{"formula": "c-C(CH2CH3)CH2CH2CH2CH2CH/Ru(10-11)", "xc": "rev-vdW-DF2", "ΔZPE of adsorption [eV]": -0.1, "adsorbate net charge from Bader charge analysis [e]": -0.23, "work function shift on adsorption at 1 adsorbate per 0.93 nm² [eV]": -1.31, "maximum harmonic vibrational wavenumber of the adsorbate [cm-1]": 3011}
{"formula": "c-CH(CH3)CH2CH2CH2CH2CH2/Mo(110)", "xc": "rev-vdW-DF2", "ΔZPE of adsorption [eV]": -0.08, "adsorbate net charge from Bader charge analysis [e]": -0.07, "work function shift on adsorption at 1 adsorbate per 1.12 nm² [eV]": -0.76, "maximum harmonic vibrational wavenumber of the adsorbate [cm-1]": 2987}